At the PET-MAD (a learned potential) level, Si hopping along Si¹⁺-O-Si³⁺ at a Si(110)/SiO2 interface, model C (across 29: Si-O-Si 144°) shows a formation energy (reference: atom in c-Si) of 2.88 eV and an energy after the jump minus energy before of 0.859 eV.